First-principles data

ThPt2Si2 [P4/nmm] by r²SCAN -> D_calc 12.56 g/cm^3, energy of cohesion 6.52 eV per atom, Fermi-level density of states 0.29 per eV per atom
BeZnS2 [I-42d] by GGA-PBE -> D_calc 3.37 g/cm^3, energy of cohesion 3.67 eV per atom
Pd2Fe [P-3m1] by r²SCAN -> D_calc 10.47 g/cm^3, decomposition energy ΔEd (compound minus competing phases) 51 meV atom⁻¹, energy of cohesion 4.40 eV per atom, Fermi-level density of states 0.64 per eV per atom
LiB3C [Pnma] by r²SCAN -> D_calc 2.19 g/cm^3, decomposition energy ΔEd (compound minus competing phases) 130 meV atom⁻¹, energy of cohesion 5.76 eV per atom
zinc(II) sulfide [R-3m] by r2SCAN+rVV10 -> D_calc 4.03 g/cm^3, energy of cohesion 3.19 eV per atom [lab value: ZnS (phase not stated): cohesive energy 3.18 eV per atom (printed per chemical bond, four bonds per atom pair); ZnS (α (hexagonal), P63mc): density 4.09 g/cm³ (theoretical density)]
hafnium germanate [I4_1/a] by r²SCAN -> D_calc 8.44 g/cm^3, decomposition energy ΔEd (compound minus competing phases) -20 meV atom⁻¹, energy of cohesion 6.43 eV per atom
BaSbCl [P4/nmm] by r²SCAN -> D_calc 5.12 g/cm^3, decomposition energy ΔEd (compound minus competing phases) 11 meV atom⁻¹, energy of cohesion 3.87 eV per atom, Fermi-level density of states 0.10 per eV per atom
CrMnRb2O4 [I-4] by r²SCAN -> D_calc 4.19 g/cm^3, decomposition energy ΔEd (compound minus competing phases) 39 meV atom⁻¹, energy of cohesion 4.43 eV per atom
RuSi2P4 [Cm] by r²SCAN -> D_calc 4.08 g/cm^3, decomposition energy ΔEd (compound minus competing phases) 35 meV atom⁻¹, energy of cohesion 4.58 eV per atom
NaNbSe2 [P63/mmc] by GGA-PBE -> D_calc 5.48 g/cm^3, energy of cohesion 4.35 eV per atom
CrFeF6 [R-3] by GGA-PBE -> D_calc 3.52 g/cm^3, decomposition energy ΔEd (compound minus competing phases) -6 meV atom⁻¹, energy of cohesion 4.43 eV per atom
HfLuO2N [Pnma] by r2SCAN+rVV10 -> D_calc 11.67 g/cm^3, energy of cohesion 7.47 eV per atom
Tl7CdCs2 [P4_2/mcm] by r²SCAN -> D_calc 8.30 g/cm^3, decomposition energy ΔEd (compound minus competing phases) 27 meV atom⁻¹, energy of cohesion 1.81 eV per atom, Fermi-level density of states 0.49 per eV per atom
Rh4GaLiO8 [F-43m] by r²SCAN -> D_calc 6.73 g/cm^3, decomposition energy ΔEd (compound minus competing phases) 11 meV atom⁻¹, energy of cohesion 4.75 eV per atom
manganese diiodide [Pnnm] by r2SCAN+U -> D_calc 4.93 g/cm^3, decomposition energy ΔEd (compound minus competing phases) 62 meV atom⁻¹ [lab value: MnI2 (CdI2 type, P-3m1): density 5.04 g/cm³ (from neutron lattice constants)]
AlP [R3m] by r²SCAN -> D_calc 2.34 g/cm^3, decomposition energy ΔEd (compound minus competing phases) -584 meV atom⁻¹, energy of cohesion 4.23 eV per atom [lab value: AlP (F-43m): density 2.41 g/cm³, cohesive energy 4.26 eV per atom]
LiMoF6 [Fm-3m] by GGA-PBE -> D_calc 2.91 g/cm^3, decomposition energy ΔEd (compound minus competing phases) -35 meV atom⁻¹, energy of cohesion 4.52 eV per atom, Fermi-level density of states 1.23 per eV per atom
CuAgI2 [P-4m2] by r2SCAN+rVV10 -> D_calc 5.80 g/cm^3, decomposition energy ΔEd (compound minus competing phases) 26 meV atom⁻¹, energy of cohesion 2.75 eV per atom
GaFeRb2O4 [Pc] by r2SCAN+U -> D_calc 4.43 g/cm^3, decomposition energy ΔEd (compound minus competing phases) 26 meV atom⁻¹
TiCdNa2S4 [P2/c] by r2SCAN+rVV10 -> D_calc 3.53 g/cm^3, decomposition energy ΔEd (compound minus competing phases) 25 meV atom⁻¹, energy of cohesion 3.91 eV per atom
RuSiS [Pmn2_1] by r²SCAN -> D_calc 5.89 g/cm^3, decomposition energy ΔEd (compound minus competing phases) 143 meV atom⁻¹, energy of cohesion 5.19 eV per atom
ZrMnSr2O6 [Fm-3m] by r²SCAN -> D_calc 5.60 g/cm^3, decomposition energy ΔEd (compound minus competing phases) 0 meV atom⁻¹, energy of cohesion 6.07 eV per atom
BiSr2Sb2 [I4/mmm] by r²SCAN -> D_calc 5.99 g/cm^3, energy of cohesion 3.01 eV per atom, Fermi-level density of states 0.408 per eV per atom
TaPtS2 [P6_3/mmc] by r²SCAN -> D_calc 10.51 g/cm^3, decomposition energy ΔEd (compound minus competing phases) 151 meV atom⁻¹, energy of cohesion 5.72 eV per atom, Fermi-level density of states 0.30 per eV per atom